Computed values

compound  space group  theory  mean Bader basin volume V_Bader of N [Å3]  mean Bader basin volume V_Bader of H [Å3]  mean Bader basin volume V_Bader of Cu [Å3]  mean Bader basin volume V_Bader of C [Å3]  mean Bader basin volume V_Bader of O [Å3]  mean Bader basin volume V_Bader of Cl [Å3]
C7H7ClCuNO2  P2_1/c  r2SCAN+rVV10  12.2  5.4  12.9  9.0  16.9  27.7